| formula | symmetry | method | ε(0) | measured |
|---|---|---|---|---|
| AgAlO2 (silver aluminate) | #194 | HSE06 hybrid DFT | 9.7 | - |
| VSbO5 | Cc | r2SCAN meta-GGA | 15.8 | - |
| Ba2AlV2F11 | P32 | r2SCAN+U, with HSE06's ε∞ | 9.5 | - |
| Ga4CdMgS8 | #81 | r2SCANh | 8.0 | - |
| MnMgTe2 | #115 | r2SCAN, with PBEsol+U's ε∞ | 8.4 | - |
| TiMnRa2O5 | #46 | r2SCAN+U, with PBEsol+U's ε∞ | 17.6 | - |
| WLuO4 | #2 | r2SCAN+U+rVV10 | 24.4 | - |
| CaRaF4 | #36 | r2SCAN+rVV10 | 9.5 | - |
| Ba3W2O9 | R-3c | r2SCANh | 17.1 | - |
| Ba2GeO4 | I4/mmm | r2SCAN0 | 29.0 | - |
| ilmenite-type lithium niobate | #148 | r2SCANh | 21.2 | LiNbO3 (R3c): static permittivity 28 (single crystal, 298 K, component along modulating field) |
| Ca3Al2Si3O12 | Ia-3d | r2SCAN meta-GGA | 8.6 | static permittivity 8.53 (grossular, 298 K) |
| wollastonite (calcium metasilicate) | #2 | r2SCANh | 6.8 | static permittivity 6.57 (wollastonite, 60 Hz, 250 mesh powder in liquid, powder in dielectric liquid) |
| MoCa3O6 | #14 | r2SCAN meta-GGA | 29.0 | - |
| BeZnTe2 | #115 | HSEsol | 9.0 | - |
| Sr2GdCu2TaO8 | I4/mcm | r2SCAN+U, with PBEsol+U's ε∞ | 50.5 | - |
| BiCdO2Cl | P21/m | r2SCAN+D4 | 15.1 | - |
| Al2InP3 | #9 | r2SCANh | 10.1 | - |
| Al2SbAs | #115 | HSEsol | 10.9 | - |
| Ba3V2O8 | R-3m | r2SCAN meta-GGA | 19.4 | static permittivity 13 (ceramic, at microwave frequency) |
| chalcopyrite NaPN2 | I-42d | r2SCANh | 9.1 | - |
| BaSc2S4O12 | #2 | r2SCANh | 11.7 | - |
| CuCa5O6 | #12 | r2SCAN+U, with HSE06's ε∞ | 21.7 | - |
| Cd3Se2S | Cc | r2SCAN meta-GGA | 9.8 | - |